formula  case  theory  remark  result
α-cristobalite SiO2(101) with 4.9 single silanols per nm²  band of the bend of OH bonded to Si (mixed with the Si-O stretch of OH bonded to Si; the higher in wavenumber of 2 such; one mode per cell) at the reacting site after the step O-HfCl3* + HCOOH → O-HfCl2(O2CH)* + HCl (earlier: HfCl4 binds at O-H and loses Cl as HCl), 1.6 nm² cell  r2SCAN+rVV10  such values missed their lab check in r2SCAN+rVV10; the product may have lower forms  harmonic wavenumber 1004 cm-1
hydroxylated monoclinic HfO2(001), with 7.6 bridging OH per nm²  O atom (in C5HF6O2; bonded to C, and to Hf of the surface) of reacted hexafluoroacetylacetone (enol) (split into C5HF6O2 (on Hf) and H (on O)), coverage 0.95 per nm²  HSE06 ΔSCF on r2SCAN+rVV10 geometries  its lab check passed, but had no case like this; other products may be lower  core-level O 1s binding energy (from the vacuum level of the adsorbate-free surface, calibrated to one measured line) 536.97 eV; core-level O 1s binding-energy shift (relative to the substrate's own line) 1.66 eV